compound; space group; method; result
Sn₄AsTe₂S; P2/m, No. 10; r2SCAN+rVV10; "electric field gradient (EFG) Vzz at arsenic nuclei 3.32 ×10²¹ V/m²; quadrupole asymmetry parameter for arsenic 0.76; magnitude of e²qQ/h at the As site 25.0 MHz; highest ν_NQR(As) 13.7 MHz; electric field gradient (EFG) Vzz at sulfur nuclei -1.54 ×10²¹ V/m²; quadrupole asymmetry parameter for sulfur 0.34"
MgInB₂O₆; R3̄, No. 148; r2SCAN; "electric field gradient (EFG) Vzz at oxygen nuclei -4.47 ×10²¹ V/m²; quadrupole asymmetry parameter for oxygen 0.81; magnitude of e²qQ/h at the O site 2.77 MHz; highest ν_NQR(O) 0.756 MHz"